Computed values

Crystal & Case & Functional & Remark & Shortest distance between Ti atoms across the vacancy [angstrom] \\
\hline
N vacancy in a stack of monoclinic ZrO2(010) between TiN(001) electrodes with 5.5 more O per nm² & 4.3 Å inside the electrode from interface 1, at a site bonded to 6 Ti, 9.2×10¹³ per cm² & DFT-r2SCAN & one site in one model & 3.01 \\